First-principles data

When hexagonal Ta2GaC(0001) on top of hexagonal BN(0001) is calculated with r²SCAN+rVV10, the minimum distance across the interface d_min is 2.22 Å and the interface dipole is 1.60 eV.
We ran r²SCAN+rVV10 on hexagonal Mg(10-10) on top of cubic BeSe(110) and found that its minimum distance across the interface d_min is 2.61 Å and its interface dipole is -0.656 eV.
We ran r²SCAN+rVV10 on cubic NbN(100) on top of cubic SrN2O6(100) and found that its minimum distance across the interface d_min is 1.74 Å and its interface dipole is -1.40 eV.
We ran r²SCAN+rVV10 on cubic LaRh2(111) on top of monoclinic Ga4GeO8(20-1) and found that its minimum distance across the interface d_min is 2.17 Å and its interface dipole is -3.07 eV.
We ran r²SCAN+rVV10 on cubic LaPd3(111) on top of hexagonal Ba4Ta2O9(0001) and found that its minimum distance across the interface d_min is 2.57 Å and its interface dipole is 3.18 eV.
When Pmmn Cu3Al(001) on P4/nmm SrHCl(001) is calculated with r²SCAN+rVV10, the minimum distance across the interface d_min is 2.48 Å and the interface dipole is 0.917 eV.
When tetragonal VNi3(112) on top of trigonal HfS2(0001) is calculated with r²SCAN+rVV10, the minimum distance across the interface d_min is 2.14 Å and the interface dipole is 0.0787 eV.
When cubic Nb3Te(100) on top of triclinic HfZrO4(001) [baddeleyite (001)] is calculated with r²SCAN+rVV10, the minimum distance across the interface d_min is 2.11 Å and the interface dipole is -0.430 eV.
When P6/mmm TaB2(10-11) on R-3m Sr2NI(10-14), fit 2 is calculated with r²SCAN+rVV10, the minimum distance across the interface d_min is 1.85 Å and the interface dipole is 1.67 eV.
When P41212 SiO2(100) on I-43d Sc4C3(110), fit 2 is calculated with r²SCAN+rVV10, the minimum distance across the interface d_min is 1.77 Å.
When cubic Cu(100) on top of cubic BaTe(100) is calculated with r²SCAN+rVV10, the minimum distance across the interface d_min is 2.98 Å and the interface dipole is 1.77 eV.
We ran r²SCAN+rVV10 on cubic ScSb(100) on top of tetragonal Ca4P2O(001) and found that its minimum distance across the interface d_min is 2.62 Å and its interface dipole is 1.19 eV.
We ran r²SCAN+rVV10 on cubic Al(110) on top of tetragonal InGaP2(100) [zincblende (110)], coincidence cell 4 and found that its minimum distance across the interface d_min is 2.37 Å and its interface dipole is -0.265 eV.
When Pm-3m MgPd(111) on Pmn21 Cu2MgSiSe4(010) is calculated with r²SCAN+rVV10, the minimum distance across the interface d_min is 2.53 Å and the interface dipole is -0.202 eV.
When hexagonal NbN(10-11) on top of hexagonal BeO(10-10), coincidence cell 2 is calculated with r²SCAN+rVV10, the minimum distance across the interface d_min is 2.22 Å and the interface dipole is 0.196 eV.
We ran r²SCAN+rVV10 on cubic Li(110) on top of trigonal ThCu2P2(0001) and found that its minimum distance across the interface d_min is 2.42 Å and its interface dipole is -1.18 eV.
When cubic TiC(100) on top of orthorhombic Te2SO7(010) is calculated with r²SCAN+rVV10, the minimum distance across the interface d_min is 2.24 Å and the interface dipole is -0.180 eV.
When cubic Sc3InN(100) on top of cubic CsCl(110) is calculated with r²SCAN+rVV10, the minimum distance across the interface d_min is 2.74 Å and the interface dipole is 2.15 eV.
When cubic Ta3Al2C(110) on top of cubic K2PdCl6(110) is calculated with r²SCAN+rVV10, the minimum distance across the interface d_min is 2.25 Å and the interface dipole is -2.18 eV.
When cubic VFeSb(110) on top of orthorhombic Sr2In2O5(100) is calculated with r²SCAN+rVV10, the minimum distance across the interface d_min is 1.76 Å.
We ran r²SCAN+rVV10 on cubic TmTl(100) on top of cubic CoAl2O4(100) and found that its minimum distance across the interface d_min is 2.10 Å and its interface dipole is -1.21 eV.
We ran r²SCAN+rVV10 on trigonal PtSe2(0001) on top of monoclinic HfO2(10-1) and found that its minimum distance across the interface d_min is 2.59 Å and its interface dipole is -0.212 eV.
When cubic Nb(100) on top of tetragonal ZnP2(001) is calculated with r²SCAN+rVV10, the minimum distance across the interface d_min is 2.45 Å and the interface dipole is -0.224 eV.
We ran r²SCAN+rVV10 on Im-3m Na(100) on Fm-3m RbI(100) and found that its minimum distance across the interface d_min is 3.24 Å and its interface dipole is 0.785 eV.
We ran r²SCAN+rVV10 on P-62m Pd2Si(10-10) on P63cm GdInO3(11-20), fit 2 and found that its minimum distance across the interface d_min is 1.65 Å and its interface dipole is 1.29 eV.
We ran r²SCAN+rVV10 on cubic CuAu3(110) on top of orthorhombic AlInN2(100) [wurtzite (11-20)] and found that its minimum distance across the interface d_min is 1.91 Å and its interface dipole is 0.428 eV.
We ran r²SCAN+rVV10 on tetragonal V3S(110) on top of cubic InSb(110) and found that its minimum distance across the interface d_min is 2.68 Å and its interface dipole is -0.764 eV.
When cubic Sc3InN(100) on top of cubic CsPbF3(100) is calculated with r²SCAN+rVV10, the minimum distance across the interface d_min is 1.94 Å and the interface dipole is 0.916 eV.
When cubic Ta(111) on top of trigonal TiS2(0001) is calculated with r²SCAN+rVV10, the minimum distance across the interface d_min is 2.36 Å and the interface dipole is -2.12 eV.
We ran r²SCAN+rVV10 on P42/mnm Ti2N(210) on P4/nmm PrOI(001) and found that its minimum distance across the interface d_min is 2.82 Å and its interface dipole is 0.709 eV.
We ran r²SCAN+rVV10 on cubic Cu(111) on top of cubic ScN(100), coincidence cell 2 and found that its minimum distance across the interface d_min is 2.07 Å and its interface dipole is 1.57 eV.
We ran r²SCAN+rVV10 on hexagonal Pd2Si(11-21) on top of cubic InAs(110) and found that its minimum distance across the interface d_min is 2.34 Å and its interface dipole is 0.535 eV.